Computed values

At the r2SCAN+rVV10 + spin-orbit coupling level, WSe2 (2H, freestanding monolayer, 2% biaxial tension) with P in place of one Se atom (remark: such values missed their lab check) shows a transition level above valence band (0/-1) of 0.34 eV, a transition level below conduction band (0/-1) of 0.83 eV and a transition level relative to the vacuum level (0/-1) of -4.83 eV. According to G0W0@r2SCAN + r2SCAN relaxation energies, Dy-site Pb in bixbyite dysprosium(III) oxide (Wyckoff 8a site, 6-fold coordinated by O, mean neighbour distance 2.28 Å) (remark: spin-orbit coupling matters here, and is left out; a charge may not be stable; the host's gap may be too narrow; not converged with the cell's size; not checked against measurements; 4f levels left out) has a transition level above valence band (-1/-2) of 5.70 eV. At the HSE level, the Sc-vacancy pair (Sc_Si–V_Si) in 4H-carborundum (both on k sites of Si, spin moment 1 μB in charge state 0 and 2 μB in charge state -1) (remark: the same atoms are lower as another defect; the spin is unsure; may be a broken-symmetry spin state) shows a transition level above valence band (0/-1) of 1.17 eV and a transition level below conduction band (0/-1) of 1.97 eV. At the DD-RSH-CAM level, Hf-site W in zircon-type hafnium orthosilicate (remark: spin-orbit coupling matters here, and is left out; less sure for a partly filled d or f shell) shows a transition level above valence band (+2/+1) of 3.28 eV, a transition level below conduction band (+2/+1) of 5.61 eV, a transition level above valence band (+1/0) of 4.78 eV, a transition level below conduction band (+1/0) of 4.11 eV, a transition level above valence band (0/-1) of 6.23 eV and a transition level below conduction band (0/-1) of 2.66 eV. According to DD-r2SCAN, the F-Y pair (F_O–Y_Zr) in ordered Hf0.5Zr0.5O2 (Pc) (ordered alloy, ground-state structure in each charge state) (remark: not checked against measurements) has a transition level above valence band (0/-2) of 5.89 eV, a pressure coefficient of the transition level's height above the valence band (0/-2) of 13 meV/GPa and a pressure coefficient of the transition level's depth below the conduction band (0/-2) of 0 meV/GPa. According to r²SCAN, N on O's site next to N on O's site in rhombohedral LaAlO3 (R-3c) (in its lowest form at each charge) (remark: not checked against measurements) has a transition level above valence band (+3/+2) of 0.96 eV. According to HSE, W on Hf's site in HfO2 (Pca21) (net spin 1 μB at charge -5 and 0 μB at charge -6) (remark: one charge is never the lowest (negative U); the same atoms are lower as another defect; an unsure charge correction; the host itself traps this carrier about as well) has a transition level above valence band (-5/-6) of 5.78 eV and a transition level below conduction band (-5/-6) of 0.31 eV. According to r2SCAN with HSE06 band edges, Gd on Ti's site in cubic SrTiO3 (Pm-3m) (remark: the host's gap is unsure; the carriers probably lie mostly on the host's atoms; this method missed its lab check; 4f levels left out) has a transition level above valence band (+1/-1) of 0.57 eV and a transition level below conduction band (+1/-1) of 2.76 eV. According to r²SCAN, Mg on In's site next to a vacancy of In in bixbyite In2O3 (Ia-3) (on the In site with 6 O neighbours at a mean 2.18 Å and the In site with 6 O neighbours at a mean 2.19 Å, net spin 4 μB at charge +2 and 3 μB at charge +1) (remark: the same atoms are lower as another defect; one charge would lose its carrier to a band; the host itself traps this carrier about as well; this method missed its lab check) has a transition level above valence band (+2/+1) of -0.18 eV and a transition level below conduction band (+2/+1) of 1.85 eV. At the G0W0@r2SCAN + r2SCAN relaxation energies level, Nb on B's site in BN (F-43m) (remark: less sure for a partly filled d or f shell; an unsure finite-size correction; the host's gap may be too narrow; not converged with the cell's size; not checked against measurements) shows a transition level above valence band (+2/+1) of 2.27 eV. According to DD-r2SCAN, the Be-vacancy pair (Be_Ga–V_Ga) in wurtzite gallium(III) nitride (lowest-energy configuration for each charge state) (remark: the spin is unsure; not checked against measurements) has a transition level above valence band (-1/-2) of 2.03 eV, a pressure coefficient of the transition level's height above the valence band (-1/-2) of 1 meV/GPa and a pressure coefficient of the transition level's depth below the conduction band (-1/-2) of 36 meV/GPa. At the HSE level, Ga-site Cd in beta-gallia (C2/m) (lowest-energy configuration for each charge state) (remark: not checked against measurements) shows a transition level above valence band (+1/0) of 0.56 eV, a pressure coefficient of the transition level's height above the valence band (+1/0) of 9 meV/GPa and a pressure coefficient of the transition level's depth below the conduction band (+1/0) of 38 meV/GPa. According to HISS, the B-vacancy pair (B_Al–V_N) in wurtzite aluminium nitride (M_tot = 1 μ_B at q = +2, M_tot = 0 μ_B at q = +1) (remark: this method missed its lab check) has a transition level above valence band (+2/+1) of 1.99 eV and a transition level below conduction band (+2/+1) of 4.63 eV. According to r²SCAN, the Pt-Li pair (Pt_Si–Li_i) in diamond cubic elemental silicon (Fd-3m) (lowest-energy configuration for each charge state) (remark: the spin is unsure) has a transition level above valence band (0/-1) of 0.70 eV, a pressure coefficient of the transition level's height above the valence band (0/-1) of 2 meV/GPa and a pressure coefficient of the transition level's depth below the conduction band (0/-1) of -20 meV/GPa. At the HSEsol level, Al on Zr's site next to Cl on O's site in monoclinic ZrO2 (P21/c) (in its lowest form at each charge) (remark: not checked against measurements) shows a transition level above valence band (0/-1) of 5.12 eV, a pressure coefficient of the transition level's height above the valence band (0/-1) of 20 meV/GPa and a pressure coefficient of the transition level's depth below the conduction band (0/-1) of -13 meV/GPa. At the HSE level, Al-site Re in cubic ordered Ga0.875Al0.125As (F-43m) (atomically ordered alloy) (remark: spin-orbit coupling matters here, and is left out; less sure for a partly filled d or f shell) shows a transition level above valence band (+1/0) of 0.30 eV and a transition level below conduction band (+1/0) of 1.18 eV. At the DD-r2SCAN level, the Hf-Mg pair (Hf_Al–Mg_Al) in θ-aluminium oxide (lowest-energy configuration for each charge state) (remark: not checked against measurements) shows a transition level above valence band (+1/0) of 1.29 eV, a pressure coefficient of the transition level's height above the valence band (+1/0) of -9 meV/GPa and a pressure coefficient of the transition level's depth below the conduction band (+1/0) of 54 meV/GPa. According to DD-RSH-CAM, Y-site Rh in monoclinic YAl3N4 (yttrium aluminum nitride) (Cm) (atomically ordered alloy) (remark: less sure for a partly filled d or f shell) has a transition level above valence band (+2/+1) of 1.13 eV, a transition level below conduction band (+2/+1) of 3.13 eV, a transition level above valence band (+1/0) of 1.96 eV, a transition level below conduction band (+1/0) of 2.30 eV, a transition level above valence band (0/-1) of 2.58 eV and a transition level below conduction band (0/-1) of 1.68 eV. At the r2SCAN with HSE06 band edges level, Ba-site Sn in rhombohedral barium titanium oxide (R3m) (remark: the host's gap is unsure) shows a transition level above valence band (+2/0) of 1.73 eV and a transition level below conduction band (+2/0) of 2.23 eV. According to HISS, C on Si's site next to C on Si's site in β-Si3N4 (P63/m) (net spin 1 μB at charge -1 and 0 μB at charge -2, in a metastable form at charge -2) (remark: one charge is never the lowest (negative U); this method missed its lab check) has a transition level above valence band (-1/-2) of 5.26 eV and a transition level below conduction band (-1/-2) of 1.36 eV. At the HISS level, the Sn-vacancy pair (Sn_Ga–V_In) in monoclinic indium gallium zinc oxide (P2/m) (cations ordered, In site, first shell of 6 O with mean distance 2.19 Å, m_tot = 1 μB at q = -1 and 0 μB at q = -2) (remark: the same atoms are lower as another defect; this method missed its lab check) shows a transition level above valence band (-1/-2) of 1.81 eV and a transition level below conduction band (-1/-2) of 2.23 eV. According to HSE, the Al-vacancy pair (Al_Zn–V_Zn) in zinc-blende ZnSe (lowest-energy configuration for each charge state) (remark: not checked against measurements) has a transition level above valence band (0/-1) of 0.41 eV, a pressure coefficient of the transition level's height above the valence band (0/-1) of -26 meV/GPa and a pressure coefficient of the transition level's depth below the conduction band (0/-1) of 98 meV/GPa. According to r2SCAN+rVV10, CH group replacing one Se atom in a suspended 1T-HfSe2 monolayer (remark: a shallow level, mostly set by the cell's size; depends on the cell's size; such values missed their lab check) has a transition level above valence band (0/-1) of 0.18 eV, a transition level below conduction band (0/-1) of 0.77 eV and a transition level relative to the vacuum level (0/-1) of -5.72 eV. According to G0W0@r2SCAN + r2SCAN relaxation energies, Pt in an interstitial position in magnesium aluminum oxide spinel (Fd-3m) (remark: a lower state may be missing; spin-orbit coupling matters here, and is left out; less sure for a partly filled d or f shell; the host's gap may be too narrow; not converged with the cell's size; not checked against measurements) has a transition level above valence band (+2/+1) of 3.57 eV and a transition level above valence band (+1/0) of 4.11 eV. According to r2SCAN+rVV10, interstitial H inside the layer in free-standing monolayer GaS (remark: such values missed their lab check) has a transition level above valence band (+1/-1) of 1.57 eV, a transition level below conduction band (+1/-1) of 1.23 eV and a transition level relative to the vacuum level (+1/-1) of -4.92 eV.